First-principles data

| Crystal | System | Theory | Remark | Energy at s = 0.85 Å relative to the initial state [meV per 4-atom cell] | Energy at s = 1.02 Å relative to the initial state [meV per 4-atom cell] | Energy at s = 1.14 Å relative to the initial state [meV per 4-atom cell] |
|---|---|---|---|---|---|---|
| monolayer of SnS-type PbGeSe₂ whose upper sublayer holds Ge and Se and whose lower sublayer holds Pb and Se | uniform polarization reversal at fixed lattice, s is the path length over all atoms | r²SCAN+rVV10 | not checked against measurements | 81.1 | 21.0 | 0.1 |